Simulation summary

DFT-LDA run on ordered PbS0.5Te0.5(001) surface (C2/m), 14.3 Å film finished: electron affinity = 3.85 eV
rVV10 run on NbSe2Br2 (C2/m), sheet, 1 layer finished: electron affinity = 4.35 eV